Sc4SSe5 [C2/m] was studied in N12 (remark: doubtful: it includes the strain energy of another functional's geometry), where its formation energy equals -1.5 eV per atom.
Within SevenNet-0 (machine-learned potential), Cd3Hg2S4Te [R3m] (+2.25% (10-10) biaxial strain, out-of-plane dimension fixed) is found to have an energy relative to the unstrained cell of 8.634 meV/atom and a mean in-plane stress, positive in tension of 2.065 GPa.
BaRbP [F-43m] was studied in DFT-r2SCAN (remark: doubtful), where its hole mass (harmonic mean over directions) equals 1.270 m_e.
Ga2CoRh4Mg [P4/mmm] (shear strain of +2.4% between the [001] and [110] directions) was studied in HISS, where its calculated band gap equals 0.0 eV.
Within r2SCAN+D3(BJ), In4Se3S [P3m1] is found to have a calculated band gap of 0.9 eV.
Within DFT-PBEsol, FeAcLiH6 [P3m1] (under uniaxial strain of -1.5% in the [0001] direction) is found to have a mean electron effective mass of 0.84 electron masses.
Within DFT-PBEsol, NbHf4C4 [I4/m] (under biaxial strain of -3% in the (001) plane) is found to have a volume of 13 Å³ per atom.
Within DFT-PBEsol, Ir3Cr [Pm-3m] (+1.5% strain along [111], no Poisson relaxation) is found to have a net magnetic moment of 0.3 μB per atom.